Within DFT-PBE, CsTlI2 in P-3m1 is found to have a Debye temperature from elastic constants of 86.41 K.
NbLaBa2O6 in C2/m was studied in PBE+D3(BJ), where its Debye temperature from elastic constants equals 347.6 K.
Within AM05, NbHfC2 in P4/mmm is found to have a Debye temperature from elastic constants of 655.3 K.
AlIn6Sb2As5 in Cm was studied in PET-OMat-S (machine-learned potential), where its Debye temperature from elastic constants equals 230.5 K.
Within DFT-PBEsol, Al4CoTh in Cmcm is found to have a Debye temperature from elastic constants of 413.6 K.
In2F in P-3m1 was studied in DFT-PBEsol, where its Debye temperature from elastic constants equals 140.1 K.
HfZr3N4 in P-6m2 was studied in PET-OMat-S (machine-learned potential), where its Debye temperature from elastic constants equals 576.6 K.
GaScAu2S4 in P-3m1 was studied in r2SCAN+D3(BJ), where its Debye temperature from elastic constants equals 228.1 K.